Q: What does PBEsol give for HfZrTiN3 (P3m1)?
A: The DOS within ~0.4 eV of EF is 0.337 states/eV per atom.

Task: estimate the PBE result for Ti3Co3Si2Ge (P-6).
Answer: DOS within ~0.4 eV of EF 0.769 states/eV per atom, spin polarization ratio near the Fermi energy 2.75 % and largest local spin magnetic moment μ_spin 0.135 μ_B